[r²SCAN+rVV10] amorphous SiC:H dielectric whose H atomic fraction is 42% (represented by Si₄₀C₄₄H₆₀), reaction Si-H + H2S → Si-SH + H2 of one molecule with one Si-H bond, at one 1.49 Å bond picked as typical, with the attacked Si bonded to 2 H and 2 C, and the leaving H to 1 Si, with the molecule beside it, before it reacts (remark: the glass is a bond-switching model): net charge on the attacked Si by Bader partitioning = 2.70 e, Bader charge on the leaving H atom = -0.68 e, AIM charge on the sulfur atom from the reactant molecule = 0.10 e, QTAIM charge of the transferred H atom = -0.03 e